Computed values

Crystal	Symmetry	Case	Functional	Result
tetragonal Ta₄FeCo	No. 97	+3% [110]/[001] shear strain	r²SCAN	lowest optical phonon frequency at Γ (imaginary shown as negative) 86.58 cm^-1
MgCd2ZnSSe3	Pm	-	HSE06	lowest optical phonon frequency at Γ (imaginary shown as negative) 37.04 cm^-1
AgTi4	I4/mmm	+3% shear strain between [100] and [001]	HSE06	lowest optical phonon frequency at Γ (imaginary shown as negative) 98.57 cm^-1
orthorhombic AgAuSn₈	No. 21	(100) in-plane biaxial strain of -1%	r²SCAN	lowest optical phonon frequency at Γ (imaginary shown as negative) 24.66 cm^-1
orthorhombic Hf₂TaMo₃	No. 35	-	PBEsol	lowest optical phonon frequency at Γ (imaginary shown as negative) 44.69 cm^-1; dimensionless electron–phonon coupling λel-ph 1.002; electronic MFP λe (T = 300 K) 3.607 nm
tetragonal Fe₆ZnSi	No. 123	-	r²SCAN	lowest optical phonon frequency at Γ (imaginary shown as negative) 67.50 cm^-1
ScZrRuPt	F-43m	+2% biaxial strain in the (001) plane, other dimensions held	HSE06	lowest optical phonon frequency at Γ (imaginary shown as negative) 95.70 cm^-1
rhombohedral ThCdNAs	No. 166	+1.5% axial strain in the [112̄0] direction	r²SCAN	lowest optical phonon frequency at Γ (imaginary shown as negative) 60.16 cm^-1